1. orthorhombic InGeGaTe3 (Fmm2, #42): LDA DOS near EF (about ±0.4 eV) 0.379 states/eV per atom
2. Nb2MoAl9 (Fmmm): BLYP DOS near EF (about ±0.4 eV) 0.338 states/eV per atom
3. orthorhombic RuNbTa (Fmm2, #42): LDA DOS near EF (about ±0.4 eV) 0.882 states/eV per atom
4. tetragonal NiCuMoTi3 (I4/mmm, #139), biaxially strained by +2% in the (110) plane: BEEF-vdW DOS near EF (about ±0.4 eV) 1.192 states/eV per atom, E(ε) − E(0) 5.487 meV/atom, average in-plane stress (σxx + σyy)/2 (tensile > 0) 3.174 GPa
5. trigonal Ti5NbC6 (P-3m1, #164): r²SCAN DOS near EF (about ±0.4 eV) 0.203 states/eV per atom
6. tetragonal Ni3PtFeCu (P4mm, #99): GGA-PBEsol DOS near EF (about ±0.4 eV) 1.123 states/eV per atom, spin polarization near the Fermi level -39.16 %, maximum zone-centre vibrational frequency of the computational cell 286.7 cm⁻¹, maximum spin magnetic moment on a single atom 2.698 Bohr magnetons
7. monoclinic BiCs4Sb3N4 (Cm, #8): GGA-PBEsol DOS near EF (about ±0.4 eV) 0.593 states/eV per atom, shear modulus (VRH average) 5.77 GPa, E_VRH 14.75 GPa, maximum zone-centre vibrational frequency of the computational cell 1989 cm⁻¹, enthalpy of mixing ΔH_mix from the C2/m end members CsBiN and CsSbN -0.705 meV/atom, Hill-averaged Poisson ratio 0.277
8. trigonal ordered TiMoSe2.5Te1.5 (P3m1, #156): rVV10 DOS near EF (about ±0.4 eV) 0.429 states/eV per atom
9. HfZr2N (C2): HSE12s DOS near EF (about ±0.4 eV) 0.385 states/eV per atom, enthalpy of mixing ΔH_mix from the P6322 end members Hf3N and Zr3N -1.004 meV/atom
10. Pd9InSb2 (P-3m1): HSE DOS near EF (about ±0.4 eV) 0.270 states/eV per atom
11. orthorhombic In2AlPd9 (Immm, #71): r2SCAN-L DOS near EF (about ±0.4 eV) 0.492 states/eV per atom, enthalpy of mixing ΔH_mix from the I4/mmm end members Pd3In and Pd3Al -0.051 meV/atom
12. monoclinic ordered Zr0.5Ti0.5VS4 (C2/m, #12): rVV10 DOS near EF (about ±0.4 eV) 0.523 states/eV per atom, spin polarization near the Fermi level 67.16 %, shear modulus (VRH average) 26.90 GPa, E_VRH 66.66 GPa, maximum zone-centre vibrational frequency of the computational cell 345.9 cm⁻¹, maximum spin magnetic moment on a single atom 0.988 Bohr magnetons
13. MnPSe4 (P-1): LDA DOS near EF (about ±0.4 eV) 0.341 states/eV per atom, spin polarization near the Fermi level -22.31 %, maximum spin magnetic moment on a single atom 2.708 Bohr magnetons
14. monoclinic Au3AgPd6Sb2 (Cm, #8): GGA-PBEsol DOS near EF (about ±0.4 eV) 0.430 states/eV per atom, shear modulus (VRH average) 31.86 GPa, E_VRH 89.69 GPa, Hill-averaged Poisson ratio 0.408, longitudinal wave speed cL in a polycrystal 3.907 km/s, transverse acoustic velocity vT in polycrystalline form 1.543 km/s
15. monoclinic HfCaSb2 (Cm, #8): GGA-PBEsol DOS near EF (about ±0.4 eV) 0.311 states/eV per atom, maximum zone-centre vibrational frequency of the computational cell 194.9 cm⁻¹
16. Si2GeC (P-4m2): LDA DOS near EF (about ±0.4 eV) 0.167 states/eV per atom